According to r²SCAN+rVV10, Ba5PI5 (C2/m) has a shear modulus of 11.4 GPa, a Young's modulus of 29.2 GPa, a Poisson ratio of 0.28, a density of 4.70 g/cm³, a hydrostatic bulk modulus of 22.3 GPa and a universal anisotropy index of 4.0.